[DFT-PBE] LaPt2Zn in P63/mmc (remark: doubtful: it includes the strain energy of another functional's geometry): formation energy from the elements = -0.89 eV/atom
[LAK] ordered Mg₀.₄Hg₀.₆S in Imm2, orthorhombic (remark: doubtful: it includes the strain energy of another functional's geometry): formation energy from the elements = -0.69 eV/atom